Calculated properties

crystal & case & method & remark & ¹⁷O quadrupole coupling C_Q (eQV_zz/h) [MHz] \\
\hline
reduced-density amorphous InGaZnO$_4$ (ρ = 5.53 g cm⁻³) & O atom (bonded to 1 In and 2 Ga; 3.32 Å from the defect) at interstitial H (charge +1; as a hydroxyl; nearest metals Zn at 2.4 Å, In at 2.6 Å, In at 2.7 Å, Ga at 2.9 Å and In at 3.4 Å) & LAK on r²SCAN geometries & such values missed their lab check; a learned potential made the glass; includes a lasting rearrangement of the glass & 5.41 \\